When Cs$_{2}$B$_{4}$C$_{5}$N$_{3}$ (#166) is calculated with r2SCAN+rVV10, the ΔH$_{f}$ is -0.67 eV/atom.